Calculated properties

PET-OMAD-S+D3(BJ) (machine-learned potential) gives β-InSe a wavenumber of the lowest-lying optical phonon at the Brillouin zone centre (negative if imaginary) of 14.31 cm^-1.
MACE-MPA-0 (machine-learned potential) predicts that ordered Cd₀.₂₅Zn₀.₇₅S [P3m1, No. 156] has a wavenumber of the lowest-lying optical phonon at the Brillouin zone centre (negative if imaginary) of 40.00 cm^-1.
WC gives orthorhombic Ca₂Si [Pnma, No. 62] (under uniaxial strain of -3% in the [010] direction) a wavenumber of the lowest-lying optical phonon at the Brillouin zone centre (negative if imaginary) of 93.68 cm^-1.
PET-OMat-S (machine-learned potential) predicts that Pb₂SnCGe₂ [I4̄m2, No. 119] has a wavenumber of the lowest-lying optical phonon at the Brillouin zone centre (negative if imaginary) of 40.38 cm^-1.
r2SCAN predicts that SbNbO4 [Cmmm] has a wavenumber of the lowest-lying optical phonon at the Brillouin zone centre (negative if imaginary) of -271.9 cm^-1.
MACE-MPA-0 (machine-learned potential) predicts that ordered In₀.₅Al₀.₅Sb [R3m, No. 160] (under 1.5 GPa) has a wavenumber of the lowest-lying optical phonon at the Brillouin zone centre (negative if imaginary) of 38.19 cm^-1.
PBE gives double perovskite MoCaBa₂O₆ (+3% (001) biaxial strain, out-of-plane dimension fixed) a wavenumber of the lowest-lying optical phonon at the Brillouin zone centre (negative if imaginary) of -96.20 cm^-1, an orientationally averaged electronic relative permittivity εr,∞ of 4.725, a directionally averaged long-wavelength refractive index of 2.174 and an optical anisotropy Δn (ne − no) of 0.003.
LDA gives Pb₃S₂Se [I4/mmm, No. 139] a wavenumber of the lowest-lying optical phonon at the Brillouin zone centre (negative if imaginary) of 24.73 cm^-1.
PBE gives ordered Ge₀.₂₅Si₀.₇₅ [Fmm2, No. 42] a wavenumber of the lowest-lying optical phonon at the Brillouin zone centre (negative if imaginary) of 124.6 cm^-1.
PBE gives PdAs2O6 [P-31m] a wavenumber of the lowest-lying optical phonon at the Brillouin zone centre (negative if imaginary) of 166.4 cm^-1.
PBE gives Ni₂SO [P4/mmm, No. 123] (remark: doubtful) a wavenumber of the lowest-lying optical phonon at the Brillouin zone centre (negative if imaginary) of -70.57 cm^-1.
PET-OMat-S (machine-learned potential) predicts that a nanosheet of WCu₂S₄ (+4% in-plane uniaxial strain perpendicular to the shortest lattice vector, other dimensions fixed) has a wavenumber of the lowest-lying optical phonon at the Brillouin zone centre (negative if imaginary) of 89.76 cm^-1.
LDA predicts that AlGaAsSb [P3m1, No. 156] (+1.6% (0001) biaxial strain, out-of-plane dimension fixed) has a wavenumber of the lowest-lying optical phonon at the Brillouin zone centre (negative if imaginary) of 52.65 cm^-1.
PBE+D3(BJ) gives Se [P3121] a wavenumber of the lowest-lying optical phonon at the Brillouin zone centre (negative if imaginary) of 127.0 cm^-1.
LDA gives TiSi [Cmmm, No. 65] a wavenumber of the lowest-lying optical phonon at the Brillouin zone centre (negative if imaginary) of 145.9 cm^-1.
PBEsol gives a sheet of WSSe (-2% biaxial strain in its plane) a wavenumber of the lowest-lying optical phonon at the Brillouin zone centre (negative if imaginary) of 203.5 cm^-1.